rhombohedral Li₃Sc₃TcO₈ [R3̄m]
functional: r2SCAN
computed band gap: 1.93 eV

Sb [Im-3m]
functional: r²SCAN+rVV10
elastic constant (C11): 97.4 GPa
elastic constant (C12): 52.1 GPa
elastic constant (C44): 20.9 GPa

triclinic C₁₄H₁₈CuMo₄N₁₀O₁₃ [P1̄]
functional: r²SCAN+rVV10
field gradient Vzz (Cu): -13.3 ×10²¹ V/m²
field gradient's asymmetry (Cu): 0.06
quadrupole coupling size (Cu): 70.5 MHz
highest NQR line (Cu): 35.3 MHz

rhombohedral Na₃PaPu₃Te₈ [R3̄m]
functional: r²SCAN+rVV10
net magnetic moment: 0.00 μB per atom

tetragonal Nb₅Cr₄Ru [P4/mmm]
functional: r2SCAN
colour CIELAB (L*): 82
colour CIELAB (a*): -1
colour CIELAB (b*): 0.00
colour CIELAB (C*): 1

monoclinic TaAsO₄ [C2/m]
functional: r²SCAN+rVV10
mean electron effective mass: 2.50 electron masses

SrCa2Sn3Te6 [C2/m]
functional: r²SCAN+rVV10
bulk modulus: 42 GPa

α-ThSi2-type LaGe2 [I41/amd]
functional: r2SCAN
colour CIELAB (L*): 79
colour CIELAB (a*): -1
colour CIELAB (b*): 4
colour CIELAB (C*): 5

orthorhombic NbFeNiRu [Pmmm]
functional: r2SCAN
unscreened plasma energy of free electrons: 4.92 eV
least unscreened plasma energy over polarisations: 4.66 eV
lowest plasmon: 14.83 eV
sunlight absorbed by an opaque piece: 37 %
daylight through a 10 nm film: 9 %
width of hyperbolic range: 0.00 eV

monoclinic NiIn₃Sn [C2/m], recoil-free γ-ray resonance absorption by tin-119
functional: r2SCAN
isomer shift against CaSnO3 or SnO2 (Sn): 2.39 mm/s
quadrupole splitting (Sn): -1.01 mm/s
field gradient Vzz (Sn): 11.7 ×10²¹ V/m²
field gradient's asymmetry (Sn): 0.50

tetragonal Ag₂MgO₄ [I4₁/a]
functional: HSE06
computed least direct gap: 2.38 eV
computed band gap with spin-orbit coupling: 2.36 eV

trigonal RbNaMnCl₆ [P312]
functional: r²SCAN+U+rVV10
effective density of valence states at 300 K: 2.9e+21 per cm³
distance to the next valence band of its spin: 0.00 eV
distance to the valence top of the other spin: 0.00 eV

wurtzite GaP [P6₃mc]
functional: r²SCAN shifted to the HSE06 gap
refractive index at 589 nm (across c): 3.18
refractive index at 589 nm (along c): 3.25
lab value: GaP (F-43m): refractive index 3.45 (at 560 nm), refractive index 3.31

V6Ga2P [P-62m]
functional: r2SCAN
nearest neighbours (V–P): 2.33 Å
nearest neighbours (V–Ga): 2.57 Å

orthorhombic Y(NH₃)(BH₄)₃ [Cmc2₁]
functional: r²SCAN+rVV10
electron mass within layers: 0.65 m_e
electron density of states mass: 1.6 m_e
effective density of conduction states at 300 K: 5.3e+19 per cm³
distance to the next conduction band: 0.00 eV
hole mass: 2.2 m_e
hole mass within layers: 1.6 m_e

rhombohedral ZnGaPS [R3m]
functional: r²SCAN shifted to the HSE06 gap
onset of direct absorption at 1 per μm: 3.06 eV
computed onset above band gap: 0.28 eV
onset of direct absorption at 10 per μm: 3.67 eV
direct absorption at 589 nm: 0.00 per μm
efficiency of an ideal solar cell 0.5 μm thick by direct absorption: 4.4 %

trigonal La₄P₂Br₃ [P3̄m1]
functional: r²SCAN+rVV10
formation energy: -1.97 eV per atom

monoclinic RbK₂PdF₆ [P2₁/c]
functional: r2SCAN
site moments (Pd): 0.61 μB

rhombohedral Y₃Rh₇Cu₂ [R3̄m]
functional: r2SCAN
nearest neighbours (Rh–Cu): 2.56 Å
nearest neighbours (Rh–Rh): 2.60 Å
nearest neighbours (Y–Rh): 3.01 Å
nearest neighbours (Y–Cu): 3.03 Å

rhombohedral SrPd₂CuGa₄ [R3̄m]
functional: r2SCAN
interband ε2 (0.5 eV): 46
interband ε2 (0.75 eV): 34
interband ε2 (1 eV): 18
interband ε2 (1.25 eV): 18
interband ε2 (1.5 eV): 17
interband ε2 (2 eV): 15

orthorhombic FeNiB [Pnma]
functional: r2SCAN
magnetisation: 1.20 T
spin polarisation at Fermi level: -45 %

Ni8Zn [I4/mmm]
functional: r2SCAN
resistivity times mean free path along worst axis: 7.85 ×10⁻¹⁶ Ω m²
spin polarisation of current: 65 %

monoclinic Y₂Pd₂Ge [C2/c]
functional: r2SCAN
field gradient Vzz (Y): -4.78 ×10²¹ V/m²
field gradient's asymmetry (Y): 0.28
field gradient Vzz (Pd): 16.0 ×10²¹ V/m²
field gradient's asymmetry (Pd): 0.39
quadrupole coupling size (Pd): 256 MHz
highest NQR line (Pd): 74.5 MHz

MgZr(PO4)2·4H2O [P-1]
functional: r2SCAN
elastic constant (C45): -1.1 GPa
elastic constant (C46): 5.4 GPa
elastic constant (C56): 4.7 GPa

orthorhombic Li₂ZrSe₂S [Immm]
functional: r2SCAN
nearest neighbours (Li–S): 2.57 Å
nearest neighbours (Zr–S): 2.60 Å
nearest neighbours (Li–Se): 2.61 Å

monoclinic Sc₈PdZn₂ [C2/m]
functional: r2SCAN
formation energy: -0.28 eV per atom

monoclinic Li₄BeCl₆ [Cc]
functional: r2SCAN
energy above hull: 12 meV/atom
cohesive energy: 3.58 eV/atom
density: 1.86 g/cm³

triclinic AgTiPS₅ [P1̄]
functional: r²SCAN+rVV10
elastic constant (C24): -0.8 GPa
elastic constant (C25): 1.6 GPa
elastic constant (C26): -0.7 GPa
elastic constant (C34): -1.4 GPa
elastic constant (C35): -1.3 GPa
elastic constant (C36): 2.3 GPa

monoclinic CsZnVCl₆ [C2]
functional: r²SCAN+U+rVV10
electron mass (along b): 15 m_e
electron mass (at 18° from the normal to the bc plane): 26 m_e

trigonal Sr₃CoRu₂O₉ [P3̄m1]
functional: r²SCAN+U
formation energy: -2.17 eV per atom

tetragonal Na₅Nd₄Ge₄O₁₆F [I4̄]
functional: r2SCAN
electrons per atom (filled shells, O 2p): 5.0
band centre from the valence band top (filled shells, O 2p): -1.57 eV
electrons per atom (filled shells, F 2p): 5.6
band centre from the valence band top (filled shells, F 2p): -3.11 eV

orthorhombic Ni₅IrGe₂ [Pbam]
functional: r2SCAN
states at the Fermi level per eV per atom of its element (Ni 3d): 0.75
states at the Fermi level per eV per atom of its element (Ir 5d): 0.52
states at the Fermi level per eV per atom of its element (Ge 4s): 0.005
states at the Fermi level per eV per atom of its element (Ge 4p): 0.060